Computed values

Formula & Method & Remark & Result \\
\hline
CaPtO$_{3}$(010)/RbPrSe$_{2}$(0001) heterojunction & r2SCAN+rVV10 with HSE06 band edges & 4f levels left out & valence offset (film less substrate) 0.282 eV; conduction offset (film less substrate) 0.876 eV \\
rhombohedral LaAlO$_{3}$(0001)/La$_{4}$Ti$_{3}$O$_{12}$(0001) & r2SCAN+rVV10 & - & work of separation 1.53 J/m²; shortest distance across 2.30 Å; interface dipole 0.314 eV \\